When an O atom (neighbours Ga at 1.80 Å (which has 4 O), Ga at 1.85 Å (4 O), In at 2.31 Å (6 O)) in non-crystalline In–Ga–Zn oxide with [In]:[Ga]:[Zn] = 1:4:1 (defect-free, quenched sample 6, 1 eV broadening, energy scale calibrated to ZnO's measured peak) is calculated with r2SCAN with half a core hole (remark: such values missed their lab check; a learned potential made the glass), the onset of the O K-edge absorption (where the cross-section reaches 0.25 Mb) is 532.49 eV, the centroid of the O K-edge absorption (over 528 to 548 eV) is 538.95 eV, the peak energy of the O K-edge absorption (1st of 4 peaks) is 534.4 eV, the peak energy of the O K-edge absorption (2nd of 4 peaks) is 535.9 eV, the peak energy of the O K-edge absorption (3rd of 4 peaks) is 537.9 eV and the peak energy of the O K-edge absorption (4th of 4 peaks) is 542.4 eV.
When an O atom (neighbours Zn at 1.99 Å (which has 4 O), In at 2.14 Å (5 O), In at 2.23 Å (6 O), In at 2.34 Å (6 O)) in amorphous In-Ga-Zn oxide (In:Ga:Zn = 4:1:1) (defect-free, quenched sample 6, 1 eV broadening, energy scale calibrated to ZnO's measured peak) is calculated with LAK with a full core hole on r2SCAN geometries (remark: such values missed their lab check; a learned potential made the glass), the onset of the O K-edge absorption (where the cross-section reaches 0.25 Mb) is 531.42 eV, the centroid of the O K-edge absorption (over 528 to 548 eV) is 538.02 eV, the peak energy of the O K-edge absorption (1st of 4 peaks) is 533.2 eV, the peak energy of the O K-edge absorption (2nd of 4 peaks) is 536.8 eV, the peak energy of the O K-edge absorption (3rd of 4 peaks) is 539.0 eV and the peak energy of the O K-edge absorption (4th of 4 peaks) is 544.5 eV.
We ran LAK with a full core hole on r2SCAN geometries on an O atom (neighbours Ga at 1.86 Å (which has 5 O), In at 2.03 Å (5 O), In at 2.20 Å (6 O)) in amorphous In-Ga-Zn oxide (In:Ga:Zn = 1:3:2) (defect-free, quenched sample 5, 1 eV broadening, energy scale calibrated to ZnO's measured peak) (remark: such values missed their lab check; a learned potential made the glass) and found that its onset of the O K-edge absorption (where the cross-section reaches 0.25 Mb) is 531.58 eV, its centroid of the O K-edge absorption (over 528 to 548 eV) is 538.79 eV, its peak energy of the O K-edge absorption (1st of 3 peaks) is 533.0 eV, its peak energy of the O K-edge absorption (2nd of 3 peaks) is 538.5 eV and its peak energy of the O K-edge absorption (3rd of 3 peaks) is 541.1 eV.
We ran r2SCAN with a full core hole on an O atom (of a hydroxyl; neighbours Zn at 2.02 Å (which has 4 O), In at 2.18 Å (6 O), In at 2.37 Å (6 O); H at 0.992 Å; 0.99 Å from the defect) at interstitial H (charge +1; as a hydroxyl; nearest metals Zn at 2.4 Å, In at 2.6 Å, In at 2.7 Å, In at 3.0 Å and In at 3.1 Å) in a-InZnO (In:Zn = 5:1) (1 eV broadening, energy scale calibrated to ZnO's measured peak) (remark: such values missed their lab check; a learned potential made the glass) and found that its onset of the O K-edge absorption (where the cross-section reaches 0.25 Mb) is 533.30 eV, its centroid of the O K-edge absorption (over 528 to 548 eV) is 539.33 eV, its peak energy of the O K-edge absorption (1st of 2 peaks) is 536.1 eV and its peak energy of the O K-edge absorption (2nd of 2 peaks) is 537.9 eV.
When an O atom (neighbours Zn at 2.01 Å (which has 4 O), Zn at 2.02 Å (4 O), In at 2.17 Å (5 O), In at 2.36 Å (5 O); 2.58 Å from the defect) at an O vacancy (charge +2; the missing O was bonded to 2 In and 2 Zn; nearest metals In at 2.4 Å, In at 2.5 Å, Zn at 2.5 Å, Zn at 2.9 Å and Zn at 2.9 Å) in a-InZnO (In:Zn = 1:3) (1 eV broadening, energy scale calibrated to ZnO's measured peak) is calculated with r2SCAN with a full core hole (remark: such values missed their lab check; a learned potential made the glass), the onset of the O K-edge absorption (where the cross-section reaches 0.25 Mb) is 531.53 eV, the centroid of the O K-edge absorption (over 528 to 548 eV) is 538.03 eV, the peak energy of the O K-edge absorption (1st of 3 peaks) is 534.3 eV, the peak energy of the O K-edge absorption (2nd of 3 peaks) is 537.3 eV and the peak energy of the O K-edge absorption (3rd of 3 peaks) is 544.2 eV.
When an O atom (neighbours Ga at 1.84 Å (which has 4 O), Ga at 1.84 Å (4 O), Zn at 2.02 Å (4 O)) in amorphous InGaZnO4 of low density (5.24 g/cm³) (defect-free, quenched sample 7, 1 eV broadening, energy scale calibrated to ZnO's measured peak) is calculated with r2SCAN with half a core hole (remark: such values missed their lab check; a learned potential made the glass), the onset of the O K-edge absorption (where the cross-section reaches 0.25 Mb) is 532.84 eV, the centroid of the O K-edge absorption (over 528 to 548 eV) is 538.88 eV, the peak energy of the O K-edge absorption (1st of 2 peaks) is 536.5 eV and the peak energy of the O K-edge absorption (2nd of 2 peaks) is 546.2 eV.
We ran r2SCAN with a full core hole on an O atom (neighbours Zn at 1.98 Å (which has 4 O), Zn at 1.99 Å (4 O), Zn at 2.00 Å (4 O), Zn at 2.06 Å (4 O)) in a-InZnO (In:Zn = 1:5) (defect-free, quenched sample 1, 1 eV broadening, energy scale calibrated to ZnO's measured peak) (remark: such values missed their lab check; a learned potential made the glass) and found that its onset of the O K-edge absorption (where the cross-section reaches 0.25 Mb) is 532.09 eV, its centroid of the O K-edge absorption (over 528 to 548 eV) is 538.41 eV, its peak energy of the O K-edge absorption (1st of 3 peaks) is 534.7 eV, its peak energy of the O K-edge absorption (2nd of 3 peaks) is 540.8 eV and its peak energy of the O K-edge absorption (3rd of 3 peaks) is 546.3 eV.
We ran r2SCAN with half a core hole on an O atom (of a hydroxyl; neighbours Ga at 1.93 Å (which has 4 O), Zn at 2.09 Å (4 O); H at 0.971 Å; 0.97 Å from the defect) at interstitial H (charge +1; as a hydroxyl; nearest metals Ga at 2.5 Å, Zn at 2.6 Å, In at 3.0 Å, Zn at 3.0 Å and Zn at 3.1 Å) in non-crystalline In–Ga–Zn oxide with [In]:[Ga]:[Zn] = 1:3:6 (1 eV broadening, energy scale calibrated to ZnO's measured peak) (remark: such values missed their lab check; a learned potential made the glass) and found that its onset of the O K-edge absorption (where the cross-section reaches 0.25 Mb) is 534.09 eV, its centroid of the O K-edge absorption (over 528 to 548 eV) is 539.86 eV and its peak energy of the O K-edge absorption (the only peak) is 537.3 eV.
When an O atom (neighbours Ga at 1.82 Å (which has 4 O), Zn at 1.99 Å (4 O), Zn at 2.04 Å (5 O), Zn at 2.23 Å (5 O)) in non-crystalline In–Ga–Zn oxide with [In]:[Ga]:[Zn] = 2:1:3 (defect-free, quenched sample 5, 1 eV broadening, energy scale calibrated to ZnO's measured peak) is calculated with LAK with a full core hole on r2SCAN geometries (remark: such values missed their lab check; a learned potential made the glass), the onset of the O K-edge absorption (where the cross-section reaches 0.25 Mb) is 532.42 eV, the centroid of the O K-edge absorption (over 528 to 548 eV) is 538.39 eV, the peak energy of the O K-edge absorption (1st of 3 peaks) is 534.9 eV, the peak energy of the O K-edge absorption (2nd of 3 peaks) is 537.1 eV and the peak energy of the O K-edge absorption (3rd of 3 peaks) is 544.8 eV.
We ran LAK with a full core hole on r2SCAN geometries on an O atom (neighbours Zn at 1.96 Å (which has 4 O), In at 2.13 Å (6 O), In at 2.13 Å (6 O), In at 2.18 Å (6 O)) in amorphous In-Ga-Zn oxide (In:Ga:Zn = 3:1:1) (defect-free, quenched sample 6, 1 eV broadening, energy scale calibrated to ZnO's measured peak) (remark: such values missed their lab check; a learned potential made the glass) and found that its onset of the O K-edge absorption (where the cross-section reaches 0.25 Mb) is 532.01 eV, its centroid of the O K-edge absorption (over 528 to 548 eV) is 538.55 eV, its peak energy of the O K-edge absorption (1st of 2 peaks) is 533.8 eV and its peak energy of the O K-edge absorption (2nd of 2 peaks) is 538.1 eV.
We ran LAK with a full core hole on r2SCAN geometries on an O atom (neighbours Ga at 1.85 Å (which has 4 O), Ga at 1.86 Å (4 O), Ga at 1.92 Å (5 O)) in amorphous Ga2O3 (defect-free, quenched sample 5, 1 eV broadening, energy scale calibrated to ZnO's measured peak) (remark: such values missed their lab check; a learned potential made the glass) and found that its onset of the O K-edge absorption (where the cross-section reaches 0.25 Mb) is 533.11 eV, its centroid of the O K-edge absorption (over 528 to 548 eV) is 538.74 eV, its peak energy of the O K-edge absorption (1st of 2 peaks) is 534.7 eV and its peak energy of the O K-edge absorption (2nd of 2 peaks) is 538.5 eV.
When an O atom (neighbours Ga at 1.81 Å (which has 4 O), In at 2.15 Å (6 O), In at 2.15 Å (6 O)) in a-InGaO (In:Ga = 1:5) (defect-free, quenched sample 5, 1 eV broadening, energy scale calibrated to ZnO's measured peak) is calculated with r2SCAN with a full core hole (remark: such values missed their lab check; a learned potential made the glass), the onset of the O K-edge absorption (where the cross-section reaches 0.25 Mb) is 532.28 eV, the centroid of the O K-edge absorption (over 528 to 548 eV) is 538.33 eV, the peak energy of the O K-edge absorption (1st of 3 peaks) is 533.6 eV, the peak energy of the O K-edge absorption (2nd of 3 peaks) is 535.5 eV and the peak energy of the O K-edge absorption (3rd of 3 peaks) is 539.7 eV.
We ran r2SCAN with half a core hole on the mean spectrum of 56 random O atoms in non-crystalline In–Ga–Zn oxide with [In]:[Ga]:[Zn] = 2:1:2 (defect-free, 1 eV broadening, energy scale calibrated to ZnO's measured peak) (remark: such values missed their lab check; a learned potential made the glass) and found that its onset of the O K-edge absorption (where the cross-section reaches 0.25 Mb) is 531.68 eV, its centroid of the O K-edge absorption (over 528 to 548 eV) is 538.73 eV and its peak energy of the O K-edge absorption (the only peak) is 534.8 eV.
We ran r2SCAN with half a core hole on an O atom (neighbours Ga at 1.86 Å (which has 4 O), Zn at 1.94 Å (4 O), Zn at 2.01 Å (4 O), In at 2.32 Å (6 O)) in non-crystalline In–Ga–Zn oxide with [In]:[Ga]:[Zn] = 1:1:2 (defect-free, quenched sample 7, 1 eV broadening, energy scale calibrated to ZnO's measured peak) (remark: such values missed their lab check; a learned potential made the glass) and found that its onset of the O K-edge absorption (where the cross-section reaches 0.25 Mb) is 532.76 eV, its centroid of the O K-edge absorption (over 528 to 548 eV) is 538.86 eV, its peak energy of the O K-edge absorption (1st of 2 peaks) is 534.9 eV and its peak energy of the O K-edge absorption (2nd of 2 peaks) is 538.0 eV.
When the O atom (of those within 4 Å) whose 1s level changes most at an O vacancy (charge 0) in a-InGaO (In:Ga = 1:2) is calculated with r2SCAN with half a core hole (remark: such values missed their lab check; a learned potential made the glass; some sites may ionize in a larger cell; some sites include a lasting rearrangement of the glass), the onset of the O K-edge absorption (where the cross-section reaches 0.25 Mb, with 1 eV broadening, calibrated to ZnO's measured peak, mean over the 3 sites where it's bonded to 2 In and 2 Ga) is 531.55 eV, the onset of the O K-edge absorption (where the cross-section reaches 0.25 Mb, with 1 eV broadening, calibrated to ZnO's measured peak, mean over the 14 sites where it's bonded to 1 In and 2 Ga) is 532.15 eV, the centroid of the O K-edge absorption (over 528 to 548 eV, with 1 eV broadening, calibrated to ZnO's measured peak, mean over 33 sites) is 538.92 eV, the centroid of the O K-edge absorption (over 528 to 548 eV, with 1 eV broadening, calibrated to ZnO's measured peak, lowest of 33 sites) is 538.30 eV, the centroid of the O K-edge absorption (over 528 to 548 eV, with 1 eV broadening, calibrated to ZnO's measured peak, highest of 33 sites) is 539.54 eV and the scatter (1σ) of the centroid of the O K-edge absorption (over 33 sites) is 0.35 eV.
When an O atom (neighbours Ga at 1.88 Å (which has 4 O), Ga at 1.91 Å (5 O), In at 2.16 Å (5 O)) in a-InGaO (In:Ga = 1:1) (defect-free, quenched sample 5, 1 eV broadening, energy scale calibrated to ZnO's measured peak) is calculated with r2SCAN with a full core hole (remark: such values missed their lab check; a learned potential made the glass), the onset of the O K-edge absorption (where the cross-section reaches 0.25 Mb) is 532.37 eV, the centroid of the O K-edge absorption (over 528 to 548 eV) is 538.62 eV, the peak energy of the O K-edge absorption (1st of 3 peaks) is 534.2 eV, the peak energy of the O K-edge absorption (2nd of 3 peaks) is 538.1 eV and the peak energy of the O K-edge absorption (3rd of 3 peaks) is 541.3 eV.
We ran LAK with a full core hole on r2SCAN geometries on an O atom (neighbours Ga at 1.83 Å (which has 4 O), In at 2.13 Å (5 O), In at 2.16 Å (5 O)) in non-crystalline In–Ga–Zn oxide with [In]:[Ga]:[Zn] = 2:1:1 (defect-free, quenched sample 7, 1 eV broadening, energy scale calibrated to ZnO's measured peak) (remark: such values missed their lab check; a learned potential made the glass) and found that its onset of the O K-edge absorption (where the cross-section reaches 0.25 Mb) is 531.89 eV, its centroid of the O K-edge absorption (over 528 to 548 eV) is 538.45 eV, its peak energy of the O K-edge absorption (1st of 4 peaks) is 533.6 eV, its peak energy of the O K-edge absorption (2nd of 4 peaks) is 535.9 eV, its peak energy of the O K-edge absorption (3rd of 4 peaks) is 537.8 eV and its peak energy of the O K-edge absorption (4th of 4 peaks) is 545.5 eV.